With DFT (r2SCAN), we obtain for Zn on Al's site near the interface of amorphous Al2O3 on amorphous InGa3Zn2O8 (1.3 Å into the amorphous Al2O3 from interface 2, at a site bonded to 4 O, Fermi level at the VBM of amorphous InGa3Zn2O8, against hcp Zn and fcc Al) (remark: one site in one model; a charge may be bound only by the small cell; not checked against measurements) a formation energy of the 0 charge state of 5.96 eV.

With RPBE on rescaled r2SCAN geometries, we obtain for a freestanding 2.1-nm-diameter nanowire oriented along the [111] direction of aluminum in Fm-3m (151 atoms/cell, 300 K, I ∥ wire axis) (remark: not checked against measurements) a ballistic electrical conductance for a chemical potential shift of +0.2 eV of 32.7 G₀.

With hybrid DFT (HSE06), we obtain for iron incorporated on the molybdenum sublattice (Fe_{Mo}) in 2H-molybdenum diselenide in P63/mmc (remark: less sure for a partly filled d or f shell; a charge may not be stable; this method missed its lab check) an ε(0/1-) − Ev of 0.78 eV, an Ec − ε(0/1-) of 0.63 eV, an ε(1-/2-) − Ev of 0.95 eV, an Ec − ε(1-/2-) of 0.46 eV, an ε(2-/4-) − Ev of 1.24 eV and an Ec − ε(2-/4-) of 0.17 eV.

Calculations on a cobalt interstitial defect (Co_{i}) in rhombohedral indium monoselenide with r2SCAN+rVV10 with HSE06 band edges (remark: a lower state may be missing) yield a zero-phonon line (ZPL) for hole capture at q = 0 of 0.87 eV and a lattice reorganization energy λ (h⁺ capture, initial q = 0) of 0.59 eV.

Calculations on the gas-phase dissociation MoO2(NH2)(iPr-amd) → MoO(NH2)(iPr-amd) + O (iPr-amd: N,N'-diisopropylacetamidinato) with B2GP-PLYP-D3(BJ)//ωB97X-D3(BJ) (remark: not checked against measurements) yield a 0 K bond dissociation energy of 6.07 eV.

With DFT (PBEsol), we obtain for the band of the Hf-N stretch of N bonded to two C and Hf (mixed with the symmetric Hf-C stretch of CH bonded to two C and Hf; the lower in wavenumber of 2 such; one mode per cell) at the reacting site after the step HfCp(NMe2)3 → Hf(C5H5)(NMe2)2* + NMe2* on bare buckled-dimer Si(100)-p(2×2) surface (1.2 nm² surface cell) (remark: the product may have lower forms) a harmonic frequency of 295 cm⁻¹.

Calculations on As on Ga's site next to Be on Ga's site in zinc-blende GaAs in F-43m (charge 0, spin 1/2, about Cs symmetry, nucleus: Ga with 4 As at 2.45 to 2.46 Å, 10.14 Å from the atom with the most spin) with r2SCAN on HSE06 geometries (remark: the isotropic part lacks core polarization; in a test radical the isotropic part was over 25% off the all-electron value) yield an isotropic hyperfine parameter a(⁶⁹Ga) of 65.6 MHz and an axial hyperfine coupling constant b of ⁶⁹Ga (with A∥ = a + 2b) of 2.23 MHz.

Calculations on the ligand transfer F* + AlCl2(CH3) → Cl* + AlFCl(CH3), which hands Cl to a top Hf atom (originally bonded to 5 F and 3 O) on fluorinated (-111) surface of monoclinic HfO2 with 18.3 F atoms per nm² (1.31 nm² supercell) with HSE06-D3(BJ)//r2SCAN+rVV10 (remark: not checked against measurements; other bonds change too; the starting site has a lower form; the surface is metastable, as it has a lower form) yield an overall reaction energy, separated reactants to separated products of 0.38 eV, a reaction energy with products still adsorbed, relative to the separated reactants of -0.03 eV and a desorption energy of the product molecule of 0.41 eV.

Calculations on a near-interface H_i at the GaN(0001)/HfO2 interface (z = 1.3 Å into the a-HfO2 from interface 1, GaN Ga face (0001) against amorphous HfO2, coordination 1 O (q = +1) and 2 Hf (q = -1)) with DFT (r2SCAN) (remark: one site in one model; shallow levels aren't counted) yield a thermodynamically stable charge state for all Fermi levels in the GaN gap of 1 e.

With DFT (r2SCAN), we obtain for a Ga atom (bonded to 5 O at 1.87 to 2.13 Å) in amorphous InGaO_x (In/Ga = 1/5) (quenched, defect-free, sample ID 5) (remark: such values missed their lab check; a learned potential made the glass) a C_Q (e²qQ/h) of ⁷¹Ga of -11.8 MHz and an asymmetry ηQ of the quadrupole coupling tensor of 0.76.

With HSE06+D3(BJ), we obtain for an O vacancy with added Cl near the interface of amorphous HfO2 on monolayer WSe2 (at a depth of 2.0 Å in amorphous HfO2 from interface 1) (remark: one site in one model; the defect moves or rebonds away from this site; includes a wider rearrangement of the stack; a lower structure may be missing; not checked against measurements) a passivation ΔE referenced to molecular Cl2, midgap Fermi level of single-layer WSe2, negative if exothermic of -3.28 eV and a passivation reaction energy (negative if exothermic) from HCl, releasing 1/2 H2 (Fermi level at mid-gap of monolayer WSe2) of -2.31 eV.

With PBEsol ΔSCF on HSE06 geometries, we obtain for a Zr atom (bonded to 1 N at 2.02 Å and 7 O at 2.12 to 2.54 Å; bonded to the added N; 1.4 Å into the orthorhombic Hf0.5Zr0.5O2 from the interface) at an O vacancy with added N (charge +1; 0.6 Å into the orthorhombic Hf0.5Zr0.5O2 from the interface) in a stack of orthorhombic Hf0.5Zr0.5O2(100) slab supported on non-crystalline SiO2 (remark: atoms' shifts narrowly missed their lab check; one small model of the interface; the alloy is an ordered stand-in; includes a wider rearrangement of the stack) a ΔEB(Zr 3d) relative to the mean defect-free o-Hf0.5Zr0.5O2 line of -0.27 eV, an initial-state term of the Zr 3d binding-energy shift relative to the average line in the orthorhombic Hf0.5Zr0.5O2 without the defect of -0.24 eV and a final-state contribution to the Zr 3d core-level shift relative to the average line inside defect-free orthorhombic Hf0.5Zr0.5O2 of -0.03 eV.

Calculations on the reaction Si-O + CH3OH → Si-OCH3 + H-O of one molecule with one Si-O bond in organosilica glass (SiCOH) with equimolar CH3 and Si (model composition Si22C22O33H66) (single typical site: bond length 1.63 Å, Si under attack with 3 O and 1 C neighbors, departing O with 2 Si neighbors and a bond angle of 148°) with PBE0-D3(BJ) on r2SCAN+rVV10 geometries (remark: not checked against measurements; the glass is a bond-switching model) yield a relative energy ΔE of the reactant complex (free gas + empty glass = 0) of -0.28 eV.

With DFT (r2SCAN), we obtain for V_O + Cl near the interface of a-Al2O3 on a-SiO2 (at a depth of 0.6 Å in amorphous Al2O3 from interface 1) (remark: one site in one model; not checked against measurements) an E_bind of Cl (isolated-atom reference, positive = stable against loss of the atom), same charge +1 with and without the atom of 4.30 eV and an energy released on binding a free Cl atom, with the Fermi level at mid-gap of amorphous Al2O3 of 3.38 eV.

Calculations on a single platinum adatom at the B-type step edge, with its triangular microfacet, on hafnium (0001) with DFT (PBEsol) (remark: the same calculation in r2SCAN+rVV10 missed its lab check on metal adatoms) yield an Ead at the lower side of the step edge (isolated-atom reference, negative = stable) of -8.428 eV.

With DD-PBE0, we obtain for Cl interstitial defect in a low-density amorphous InGaZnO4 network (4.75 g cm⁻³) (remark: a learned potential made the glass; not checked against measurements; a lower hop is often missed; one hop doesn't show how mobile it is) a SD of the lowest hop barrier over sites, Cl hopping at charge -1 of 0.50 eV.

With r2SCAN+rVV10, we obtain for Er-doped, O-deficient tetragonal ZrO2 (P42/nmc) with Er on 6.25% of cation sites and compensating vacancies on 1.56% of O sites (Zr30Er2O63 SQS supercell, one configuration, matched to the polar phase's (001) plane at -2% biaxial strain, own lowest-energy orientation) (remark: this method missed its lab check) an energy relative to the polar o-phase (Pca2_1) film of -13.9 meV per formula unit.

With r2SCAN on HSE06 geometries, we obtain for F on O's site next to F on O's site in cubic Y2O3 in Ia-3 (charge +1, spin 1/2, about C1 symmetry, nucleus: Y with 4 O at 2.19 to 2.30 Å and 2 F at 2.32 to 2.42 Å, with the most spin) (remark: this charge is never the stable one) a Voronoi spin population of the atom of 0.146 electrons.

Calculations on α-Ga2O3 (R-3c) with Ta on 3.12% of the Ga sites (1.3×10²¹ cm⁻³) (periodic array of neutral dopants, at the undoped r2SCAN lattice, site symmetry 1, no spin-orbit coupling) with LAK on r2SCAN geometries (remark: not checked against measurements; another form is close in energy, and other methods may prefer it) yield a Fermi level referenced to the CBM in the charged, jellium-compensated undoped cell with as many conduction electrons of 1.261 eV.

With hybrid DFT (HSE06), we obtain for interstitial H near the interface of Al2O3 on cation-terminated In0.5Ga0.5As(001) (4.3 Å into the In0.5Ga0.5As from interface 1, the upper cation-terminated (001) face of In0.5Ga0.5As against Al2O3, bonded to 1 As at charge +1, bonded to 1 Ga at charge -1) (remark: one site in one model) a M_tot (spin) for charge state -1 of 0.00 Bohr magnetons, a d(H–Ga), shortest bond of the H atom, q = -1 of 1.631 Å and a q_IAO(H), charge state -1 of -0.18 e.

Calculations on e⁻ + Sc(iPr)Cl2 → ScCl2⁺ + iPr + 2 e⁻ (gas-phase DI) with r2SCAN-D4//ωB97X-D3(BJ) (remark: not checked against measurements) yield a reaction threshold energy from thermochemistry at 0 K of 9.56 eV.

With RPBE on rescaled r2SCAN geometries, we obtain for a suspended (112)-oriented film, 0.81 nm in thickness, of diplatinum silicide in I4/mmm (4-layer slab) a N(EF) of 0.377 states/(eV atom).

With ωB97X-D3(BJ), we obtain for gaseous Ni(OH)(iPr-amd)⁺ (quartet, cation of: (N,N'-diisopropylacetamidinato)(hydroxo)nickel) (remark: a ground state's spin is unsure) a net Hirshfeld charge on the Ni atom of 0.44 e, a charge on the hydroxy group from Hirshfeld population analysis of -0.16 e, a ligand Hirshfeld charge, N,N'-diisopropylacetamidinate of 0.72 e, an integrated spin density on the Ni atom (Hirshfeld partitioning) of 1.62, a Hirshfeld spin density on the hydroxide ligand of 0.30 and a Hirshfeld spin population on the N,N'-diisopropylacetamidinato ligand of 1.09.

With DFT (r2SCAN), we obtain for a nitrogen–zinc defect pair (N_{O}–Zn_{Sn}) in rutile tin dioxide in P42/mnm (ground-state configuration in each charge state) (remark: the supercell may bias an open shell's anisotropy; not checked against measurements) a slope of the defect formation energy versus biaxial strain in the (001) plane (tensile positive) for charge state 0 of 27 meV/%, a lowest slope of formation energy vs. tensile strain among defect orientations, uniaxial stress along [100], charge 0 of -32 meV/% and a highest slope of formation energy vs. tensile strain among defect orientations, uniaxial stress along [100], charge 0 of 43 meV/%.

With r2SCAN ΔSCF on r2SCAN+rVV10 geometries, we obtain for a Cl atom (no bond to the surface; accepting an H bond from O) of reacted Cl2 (split into Cl (on Ge) and Cl (with no bond to the surface)) on Ge(100)-(2×1), with one OH and one H on each dimer, and every OH on the same side of the row (coverage 0.78 per nm²) (remark: not checked against measurements; other products may be lower) a Cl 2p3/2 BE shift (reference: Cl attached to Cl in Cl2 vapor) of -6.13 eV, an initial-state (IS) contribution to the Cl 2p3/2 core-electron binding energy (CEBE) shift from Cl bound to another Cl atom in gaseous Cl2 of -3.18 eV and a final-state part of ΔBE(Cl 2p3/2) vs. Cl bonded to Cl in Cl2(g) of -2.95 eV.

Calculations on an O atom (bonded to 4 In; 3.43 Å from the defect) at two interstitial H from a split H2 (charge 0; as one H on metal and a hydroxyl; the metals nearest to either H are In at 1.9 Å, In at 2.4 Å, Ga at 2.4 Å, In at 2.5 Å and In at 2.9 Å) in amorphous InGaO_x (In/Ga = 3/1) with LAK on r2SCAN geometries (remark: such values missed their lab check; a learned potential made the glass) yield a ¹⁷O NMR quadrupolar coupling parameter C_Q of -2.95 MHz.

Calculations on a surface Co atom (bonded to 9 Co, and to Sn of the adsorbate; level with the adsorbate-free surface's top heavy atom; one of 2 alike) beside reacted SnCl4 (split into Sn (on Co) and 4 × Cl (on Co)) on adsorbate-free Co (0001) facet (adsorption density 1.19 nm⁻²) with PBEsol ΔSCF on r2SCAN+rVV10 geometries (remark: its lab check passed, but had no case like this; its calibration, in a metal, may not carry over; other products may be lower; about the mean of a spin-split line) yield an EB(Co 2p3/2) (EF = 0, calibrated to one experimental line) of 778.20 eV.

Calculations on mercury incorporated on the aluminum sublattice (Hg_{Al}) in α-aluminum oxide in R-3c (charge 0, spin 1/2, about C1 symmetry, nucleus: Al with 6 O at 1.84 to 1.97 Å, 1.89 Å from the atom with the most spin) with hybrid DFT (HSE06) yield a ²⁷Al nuclear quadrupole coupling constant (NQCC) of -3.01 MHz, an asymmetry of the EFG tensor of 0.43, a Voronoi spin population of the atom of -0.003 electrons, a spin-up minus spin-down s occupation in the atom's PAW sphere of -0.001 electrons, a local p-channel spin population (PAW-sphere projection) of -0.001 electrons and an atomic d spin population ρd (PAW sphere) of -0.001 electrons.

With r2SCAN+rVV10, we obtain for an isolated Pt adatom on monolayer WS2 under 3% biaxial tensile strain a minimum adatom–S distance in the ground-state adsorption geometry of 2.31 Å, a height above the topmost atom of the clean surface at the most stable adsorption site of 1.18 Å, an atoms-in-molecules (AIM) charge at the lowest-energy site of 0.05 e and an abs(μ_spin) on the adatom (Hirshfeld, lowest site) of 0.00 Bohr magnetons.

With DFT (r2SCAN), we obtain for a titanium interstitial defect (Ti_{i}) in MgSe4Zn3 in P-43m (ordered alloy) a r_min(Ti–Se), charge state q = +4 of 2.40 Å, a r_min(Ti–Se), charge state q = +3 of 2.48 Å, a r_min(Ti–Se), charge state q = +2 of 2.72 Å and a r_min(Ti–Zn), charge state q = +1 of 2.67 Å.

Calculations on the reaction Ni(CH2CHCH2)2* → Ni(CH2CHCH2)* + CH2CHCH2* on Ni/Si-terminated NiSi(111) precovered with 5.2 CH3 per nm² (1.16 nm² cell) with optB88-vdW//rev-vdW-DF2 (remark: the same calculation in rev-vdW-DF2 missed its lab check on clean surfaces' barriers; the saddle has no imaginary mode on a rigid slab; the surface itself rearranges; the layer rearranges into a higher form than its reference, and a lower one may exist; getting through the layer probably has a higher barrier; the saddle is mainly another motion than the bond's breaking) yield an activation energy from the adsorbed reactant of 0.65 eV and a transition-state energy relative to the gas-phase reactant of 0.00 eV.

With HSE06-D3//r2SCAN+rVV10, we obtain for SiMe3(NHSiMe3) adsorbed on fluorinated rutile TiO2(110), with 5.2 terminal F and 5.2 bridging F per nm² (molecular adsorption, coverage 0.87 nm⁻²) (remark: not checked against measurements; its spin isn't that in which it was relaxed; the program warned about an electronic state; the gap nearly closes, so it's sensitive to the cell and method; depends on the slab's thickness; the surface is metastable, as it has a lower form; at best metastable, as a reacted form is lower in r2SCAN+rVV10) an E_slab+ads − E_slab − E_ads,free of -0.70 eV.